Calculated properties

compound & symmetry & system & functional & remark & result \\
\hline
amorphous phase of In-Ga-Zn-O with 5:1:6 cation stoichiometry & - & In atom (with a share of the trapped electrons; neighbours O at 2.20, 2.23 and 2.25 Å; nearest metal Zn at 2.72 Å; 1.54 Å from the defect) at an O vacancy (charge 0; the missing O was bonded to 3 In and 1 Zn; nearest metals In at 1.5 Å, Zn at 1.8 Å, In at 2.3 Å, In at 2.9 Å and Zn at 3.3 Å) & DFT-r2SCAN & such values missed their lab check, which had only other elements; a learned potential made the glass; the sign means little, as η is near 1 & ¹¹⁵In quadrupolar coupling constant C_Q 216 MHz; electric-field-gradient (EFG) asymmetry η 0.91 \\
RuF₂(CO)₄⁺ → RuF(CO)₄⁺ + F (gas phase) & - & - & ωB97M-V//ωB97X-D3(BJ) & not checked against measurements & dissociation energy at 0 K 2.28 eV \\
polar orthorhombic (Pca21) ZrO₂ with Yb on 18.8% of the cation sites and compensating vacancies on 4.69% of the O sites & - & fully relaxed, single Zr₂₆Yb₆O₆₁ SQS & r2SCAN+rVV10 & the polar phase is strongly distorted & effective coordination number of ytterbium 6.8; average bond distance of Yb to its bonded neighbors 2.272 Å; effective coordination number of zirconium 6.5; average bond distance of Zr to its bonded neighbors 2.137 Å; effective coordination number of oxygen 3.4; average bond distance of O to its bonded neighbors 2.156 Å \\
Ni₃P (trinickel phosphide) & I4̄ & - & optB88-vdW//rev-vdW-DF2 & not checked against measurements & enthalpy of formation at 298 K from solid Ni and black phosphorus (harmonic approximation) -0.395 eV atom⁻¹ \\
low-density amorphous InGaZnO₄ (mass density 5.24 g/cm³) containing an O_i defect & - & at a site where it rests at charge 0 as a peroxide ion, with O bonded to Ga at 1.91 Å, Ga at 1.95 Å, and O bonded to In at 2.17 Å & DD-PBE0 & a learned potential made the glass; not checked against measurements, and a related check on crystals missed; a single hole may be bound too weakly; one site in one model; a lower form of another sort isn't counted & effective electron correlation energy (U) -0.66 eV \\
slab model of the orthorhombic Pca21 HfO₂ (010) surface (free-standing, 6 cation layers) & - & polar axis [001], H₂O-covered surfaces (4 H₂O/26 Å² each) & r2SCAN+rVV10 & not checked against measurements; some molecules are loosely bound and turn easily; sensitive to the arrangement of H; the k-mesh can miss a band edge & EA (bulk band edge, mean of both faces) 2.84 eV \\
gas-phase dissociative ionization e⁻ + AlH3(NMe3) → AlH3⁺ + NMe3 + 2 e⁻ & - & - & PBE0-D3(BJ)//ωB97X-D3(BJ) & not checked against measurements & 0 K thermochemical threshold energy 11.59 eV \\
α-cristobalite SiO2(101) with 4.9 single silanols per nm² & - & reaction O-Sn(NMe2)3* → O-Sn(NMe2)(NMeCH2)* + HNMe2 (hydrogen transfer between ligands; following O-H* + Sn(NMe2)4 → O-Sn(NMe2)3* + HNMe2; the grafted Sn is bonded to one O of the surface), 1.63 nm² cell & ωB97M-V//r2SCAN+rVV10 with a CCSD(T) cluster correction & not checked against measurements; other bonds change too & reaction energy to the separated products 0.02 eV; reaction energy, final state = products on the surface before desorption -0.22 eV; E_des of the gaseous product 0.25 eV \\
gaseous MoO2Cl(NEtMe)⁺ & - & doublet, cation of: chloro(ethylmethylamido)dioxomolybdenum & ωB97X-D3(BJ) & the ion is at best metastable & minimum N-Mo-O angle 103 deg; largest N–Mo–O bond angle 108 deg; O–Mo–O valence angle 107 deg \\
fourth intermediate in the aqueous cleavage of the Si-Ge bond of SiF3-GeH3 (a cluster model of SiGe) by OH⁻ & - & 3 further explicit waters, etchant at 1 mol/L, associative path; at this point: with the bond broken and a new group on the center & B3LYP-D4/C-PCM & - & distance between the central Si and the leaving Ge 4.399 Å \\
SiH₄ adsorbed on Ge(100)-(2×1) with one OH and one H per dimer, all OH on the same side of the row & - & coverage 0.78 × 10¹⁴ cm⁻², molecular state & rev-vdW-DF2//r2SCAN+rVV10 & not checked against measurements & binding energy to the surface (negative if bound) -0.28 eV \\
Cl-covered Si(001)-2×1 & - & reaction P(SiH3)3(g) + Cl* → P(SiH3)2* + SiH3Cl(g) (exchange with a surface group; the two bonds swap partners) at a surface Ge atom next to Si, 2.36 nm² cell & HSE06-D3(BJ)//r2SCAN+rVV10 & not checked against measurements & adsorption energy before reaction (negative if bound) -0.44 eV; energy of the separated products relative to the separated reactants -0.43 eV; reaction energy from separated reactants to adsorbed products, before desorption -0.23 eV \\
the reaction Ir(C2H4)2(Cp)* → Ir(C2H4)2* + (Cp)* on Ir(211) & - & - & harmonic transition-state theory on optB88-vdW//rev-vdW-DF2 & the same calculation in rev-vdW-DF2 missed its lab check on barriers; it probably has a faster way to split; DFT didn't follow the whole path & log10 k_fwd (s⁻¹) at 200 °C 8.1; log10 k_fwd (s⁻¹) at 300 °C 9.0; log10 k_fwd (s⁻¹) at 400 °C 9.7; common logarithm of the rate constant of the back reaction in s⁻¹ per site, at 300 °C and unit coverages -10.2; log10 γ at 300 °C, γ = reaction probability per gas-surface collision 0.0 \\
(CH3)3CNH2 adsorbed on Mo/Si-terminated tetragonal MoSi2(110) & - & - & detailed balance with unit sticking on optB88-vdW//rev-vdW-DF2 & the same calculation in rev-vdW-DF2 missed its lab check on binding energies & desorption rate constant at 200 °C, log10(k/s⁻¹) 3.0; desorption rate constant at 300 °C, log10(k/s⁻¹) 5.4; desorption rate constant at 400 °C, log10(k/s⁻¹) 7.1 \\
the reaction Mo(N(CH3)2)2(NH2)* → Mo(N(CH3)2)2(NH)* + H* on Mo/N-terminated β-Mo2N(001) & - & - & harmonic transition-state theory on optB88-vdW//rev-vdW-DF2 & the same calculation in rev-vdW-DF2 missed its lab check on barriers & log10 k_fwd (s⁻¹) at 200 °C 1.5; log10 k_fwd (s⁻¹) at 300 °C 3.4; log10 k_fwd (s⁻¹) at 400 °C 4.7; common logarithm of the rate constant of the back reaction in s⁻¹ per site, at 300 °C and unit coverages 2.2 \\
water-induced Si–Si backbond rupture in an aqueous medium at a Si(100) site modeled as Si(OH)₂-Si on an edge of a Si10 cage with H termination & - & model with 3 extra explicit waters, reacting directly in pure water without forming an adduct & PBE0-D3(BJ)/SMD//B3LYP-D4 & this method missed its lab check & effective activation Gibbs energy at 25 °C (maximum rise above the lowest preceding minimum, reactants included) 64.2 kJ mol⁻¹; log10 of the pseudo-first-order Eyring rate constant per bond in s⁻¹ at 25 °C in pure water 1.5 \\
C₂H₂(ad) → CHC(ad) + H(ad) on Al/Ni-terminated NiAl(110) precovered with 12.8 × 10¹⁴ Al atoms/cm² & - & simulation cell of 0.94 nm² in the surface plane & rev-vdW-DF2 & this method missed its lab check on clean surfaces' barriers; an adsorbed state may be short-lived; the barrier may be too high, as the path starts above the reactants' lowest state & reverse barrier height, Eb,rev, from products at infinite separation on the surface 0.69 eV \\
ZB indium(III) phosphide & - & interstitial aluminum atom, 1×10²⁰ cm⁻³ of defects in the +3 charge state, neglecting phonon-carrier scattering & HSE06 (partly with r2SCAN force constants) + T-matrix and Boltzmann transport & the same calculation in r2SCAN missed its lab check on dopants that give free carriers; the defect's scattering is probably a little low & average inverse relaxation time for phonon-defect scattering at 0.5 THz (force-constant change ΔK only) 0.011 ns⁻¹; average inverse relaxation time for phonon-defect scattering at 1 THz (force-constant change ΔK only) 0.65 ns⁻¹; average inverse relaxation time for phonon-defect scattering at 1.5 THz (force-constant change ΔK only) 22 ns⁻¹; average inverse relaxation time for phonon-defect scattering at 2 THz (force-constant change ΔK only) 90 ns⁻¹; average inverse relaxation time for phonon-defect scattering at 3 THz (force-constant change ΔK only) 64 ns⁻¹ \\
clean (0001) surface of ruthenium & - & reaction RuO4 → RuO3* + O* at a full inhibitor layer of 1,3-dimethylimidazol-2-ylidene (bound by IMe → C5H7N2* + ½ H2; 3.8 per nm²), supercell area 1.57 nm², p_gas = 10 Pa & transition-state theory on r2SCAN+rVV10 & not checked against measurements; from a constrained structure, not a true saddle; the inhibitors move aside, over an unknown barrier; the top may be a constrained point on the way into the layer; with estimated vibrations & lg(k_rev/s⁻¹), T = 250 °C 6.3; log10 of the probability of reaction per gas-surface collision at 250 °C 0.0 \\
B20 CoSi & P213 & - & RPBE & not checked against measurements & AFS (sum of spin-up and spin-down) 3.05 Å⁻²; average Fermi velocity 1.68 ×10⁵ m/s; Fermi-level DOS per atom 0.172 states/(eV atom) \\
benzotriazole adsorbed on Mo(110), with half a layer of O in threefold hollows (2×1) & - & coverage 0.89 × 10¹⁴ cm⁻², molecular state & rev-vdW-DF2 & - & shortest N-Mo bond length between adsorbate and surface 2.11 Å \\
fluorinated β-Ga₂O₃(010), θ(F) = 11.6 nm⁻² & - & ligand transfer F* + SiCl4 → Cl* + SiFCl3, which hands Cl to a top Ga atom (originally bonded to 3 F and 2 O; already with 2 Cl in place of as many F), lateral cell area of 1.37 nm² & transition-state theory on RPBE//r2SCAN+rVV10 & r2SCAN+rVV10 missed its lab check on barriers; the surface is metastable, as it has a lower form & base-10 logarithm of the forward rate per unoccupied site in s⁻¹, from the gas at 1 Torr, 150 °C -33.7; base-10 logarithm of the forward rate per unoccupied site in s⁻¹, from the gas at 1 Torr, 250 °C -27.1; base-10 logarithm of the forward rate per unoccupied site in s⁻¹, from the gas at 1 Torr, 350 °C -22.5 \\
amorphous SiBCN with 8% H (modelled as Si28B24N54C8H10) & - & one CO molecule, at one cell's lowest site, centred 3.24 Å from the nearest atom of the undisturbed glass, closest contact C to H 2.68 Å & r2SCAN on r2SCAN+rVV10 geometries & not checked against measurements; the glass is a bond-switching model; for the intact gas, which may also react with the glass & solution energy (relative to the free gas, negative if bound) -0.15 eV \\
dissociation of adsorbed SiCl₂CH₃ into adsorbed SiClCH₃ and adsorbed Cl on the Ru/Si-terminated (110) surface of CsCl-type RuSi & - & - & rev-vdW-DF2 & this method missed its lab check & activation energy from the adsorbed reactant 0.69 eV \\
rock salt GaN with Sc on 25% of the cation sites & - & stress-free, one quasi-random Ga36Sc12N48 cell & DFT (LDA) & the same calculation in r2SCAN+rVV10 missed its lab check & energy difference from the wurtzite phase, E − E_wurtzite 429.3 meV per formula unit \\
one Zn atom on free-standing monolayer 1H-WS2 with a vacancy of one W and three of its S neighbours (cut from the upper face) & - & where it lands from below & r2SCAN+rVV10 & this method missed its lab check & z coordinate relative to the sheet's mid-plane -1.24 Å \\
perovskite SrTiO3 with 1 La for Sr and 1 Al for Ti in 4 formula units & - & lowest arrangement found, (110) film at 0% biaxial strain, space group P1, pseudocubic axes a ≤ b, single domain at 0 K and fixed strain & DFT-PBEsol & the same calculation in r2SCAN+rVV10 missed its lab check; for one orientation of the dopants; the cell is polar, so this may be a frozen ferroelectric's response; omits the quantum motion that keeps real SrTiO3 non-polar & average static dielectric constant 108; static dielectric constant εs normal to the film plane 118; εa(0) 109; static dielectric constant along b 156; static k value in the c direction 59.8 \\
gaseous IrF3(OH)⁻ & - & anion of: trifluoro(hydroxo)iridium & ωB97M-V//ωB97X-D3(BJ) & - & ground-state 2S + 1 value 3 \\
amorphous phase of In-Ga-Zn-O with 1:1:4 cation stoichiometry & - & O atom (bonded to 4 Zn at 1.98 to 2.05 Å), no defects, quench #4 & HSE06 on r2SCAN geometries & such values missed their lab check; a learned potential made the glass & electric quadrupole coupling constant C_Q of the O-17 nucleus 2.07 MHz \\
CdTe (cadmium telluride) & F4̄3m & hexagonal stacking inclusion, four layers thick, on (111), for the two interfaces together & LDA on r2SCAN geometries & not checked against measurements & fault energy per unit area 29.2 mJ/m² \\
In-substituted wurtzite AlN (33.3% cation-site substitution) & - & (0001) epitaxial film, +3% biaxial strain, alloy modeled by one Al₃₂In₁₆N₄₈ SQS & r2SCAN+rVV10 & not checked against measurements & lattice constant a 3.339 Å; lattice constant c 5.121 Å \\
amorphous oxide of In and Zn in the atomic ratio 2:1 & - & O atom (bonded to 3 In and 1 Zn; to 2 In and 1 Zn without the defect; 2.47 Å from the defect) at interstitial H (charge -1; as a hydroxyl; nearest metals Zn at 2.6 Å, In at 2.7 Å, In at 2.8 Å, Zn at 2.9 Å and In at 3.1 Å) & DFT-r2SCAN & not checked against measurements; a learned potential made the glass; it may ionize in a larger cell; metals trap two of the electrons, and in HSE06 such forms are almost never as stable as charge +1; without the cell's charged background, about 0.2 eV higher per unit of positive charge; with the core hole its sign may differ & initial-state oxygen 1s core-electron binding energy minus its mean value in the film without defects -0.04 eV; initial-state contribution to the O 1s binding energy shift, referenced to the same atom with no defect present -0.11 eV \\